1. pristine copper (111) substrate, Hf atom (bonded to 2 Cl and 10 C) of intact adsorbed HfCp2Cl2, surface coverage 1.14 nm⁻²: r²SCAN ΔSCF on r²SCAN+rVV10 geometries (remark: its lab check passed, but had no case like this; its calibration, in a metal, may not carry over; a charge-transfer final state, so the main line may lie higher; less sure for a transition metal in a compound) core-level Hf 4f7/2 binding energy (from the Fermi level, calibrated to one measured line) 16.35 eV
2. (11-20) 180° domain wall in wurtzite Al0.917B0.083N, armchair domain wall, single random-alloy snapshot (240 sites): LDA on r²SCAN+rVV10 geometries (remark: not checked against measurements) wall energy 320 mJ/m², mean barrier for the wall to move one step, held flat 267 mJ/m²
3. amorphous InGaZnO4 (cooled at 270 K/ps), O atom (neighbours Ga at 1.86 Å (which has 4 O), In at 2.10 Å (5 O), In at 2.15 Å (5 O)), defect-free, quenched sample 1: r²SCAN ΔSCF (remark: not checked against measurements; a learned potential made the glass) core-level O 1s binding-energy shift (relative to its element's mean in the defect-free film) -0.25 eV
4. non-crystalline Si3N4, reaction Si-N + H2S → Si-SH + H-N of one molecule with one Si-N bond, reactant geometry with the molecule by one typical bond, r(Si–N) = 1.65 Å, θ(Si–N–Si) = 129°, CN(attacked Si) = 4 N, CN(leaving N) = 2 Si: r²SCAN+rVV10 (remark: a learned potential made the glass) distance from the attacked Si to the leaving N 1.64 Å, distance from the attacked Si to the molecule's S 3.20 Å, distance from the molecule's S to the transferred H 1.32 Å, distance from the leaving N to the transferred H 3.96 Å